Calculated properties

Task: estimate the r²SCAN+rVV10 result for Sn(NMe2)4 adsorbed on hydroxylated monoclinic ZrO2(-111), with 4.5 bridging OH per nm² (undissociated, 0.75 molecules/nm²) (remark: a bond of the surface opens).
Answer: shortest N_ads–Zr_surf bond distance 2.48 Å, shortest Sn_ads–O_surf bond distance 2.27 Å, largest Δr(Sn–N) upon adsorption 0.128 Å, largest Δr(C–N) upon adsorption 0.035 Å and largest Δr(C–H) upon adsorption -0.010 Å